{"formula": "Ti₃Mn₃Sn₂", "sg": "No. 224", "xc": "r2SCAN", "ρ_calc [g/cc]": 6.73, "decomposition energy (negative if stable) [meV/atom]": 10, "cohesive energy Ec [eV atom⁻¹]": 4.03, "D(EF) [per eV per atom]": 0.51}